{"compound": "Hf3SnS4Se4", "space_group": "P3m1, #156", "system": "antimony incorporated on the sulfur sublattice (Sb_S) (site 2 of 4), 1 of 12 replaced", "method": "r2SCAN meta-GGA", "remark": "doubtful", "total magnetization of the cell [μB]": 0.125, "highest spin magnetic moment among all atomic sites [μB]": 0.031}
{"compound": "GeSi6C", "space_group": "R3m, #160", "system": "(11-20)-oriented surface, thickness t = 5.5 Å", "method": "MS-PBEl", "remark": "doubtful", "mean density of states in a window of roughly ±0.2 eV centred on E_F [states/eV per atom]": 0.255}
{"compound": "B8 AlP", "system": "(10-10)-oriented surface, thickness t = 18.6 Å", "method": "r2SCAN meta-GGA", "E_surf [J m⁻²]": 1.18}
{"compound": "Zr7C3N4", "space_group": "C2/m, #12", "system": "neutral native nitrogen interstitial (N_i), relative to the pure elements, supercell of 42 atoms", "method": "DFT-LDA", "remark": "doubtful: it includes the strain energy of another functional's geometry", "E_f [eV]": 1.30}
{"compound": "sodalite-type Cd4Al6O12Te", "system": "mercury incorporated on the aluminum sublattice (Hg_Al), 1 of 12 replaced", "method": "r2SCAN meta-GGA", "average distance from the impurity site to the 4 nearest atoms [Å]": 2.116, "relative change in volume per atom [%]": 1.292}
{"compound": "Hf4ZrC2N3", "space_group": "I4mm, #107", "system": "neutral missing nitrogen atom (V_N) (site 3 of 3), periodic cell with 50 atoms", "method": "DFT (PBEsol)", "mean density of states in a window of roughly ±0.4 eV centred on E_F [states/eV per atom]": 0.249}
{"compound": "Hf2Ta3", "system": "(001) film, about 9 Å thick ({433} on the underlying cubic axes)", "method": "vdW-DF2", "work function Φ [eV]": 3.20}
{"compound": "In2Ga6N7As", "space_group": "P3m1", "system": "neutral N vacancy (site 4 of 7), 48-atom cell", "method": "WC", "calculated energy of the lowest unoccupied state relative to the highest occupied state [eV]": 0.000}
{"compound": "BaAuZnIn", "space_group": "R3m, #160", "system": "(11-20)-oriented surface, thickness t = 6.8 Å", "method": "DFT (PBEsol)", "remark": "doubtful", "mean density of states in a window of roughly ±0.2 eV centred on E_F [states/eV per atom]": 0.733}
{"compound": "LaYRhCu", "space_group": "F-43m, #216", "system": "(110)-oriented surface, thickness t = 9.9 Å", "method": "r2SCAN meta-GGA", "remark": "doubtful", "mean density of states in a window of roughly ±0.2 eV centred on E_F [states/eV per atom]": 0.834}
{"compound": "MoInO4", "space_group": "Cmmm", "system": "(010) surface, 13.6 Å film", "method": "GAM", "remark": "doubtful: it includes the strain energy of another functional's geometry", "E_surf [J m⁻²]": 0.46}
{"compound": "WIr3", "space_group": "Pm-3m, #221", "system": "(111)-oriented surface, thickness t = 6.7 Å", "method": "WC", "mean density of states in a window of roughly ±0.2 eV centred on E_F [states/eV per atom]": 0.697}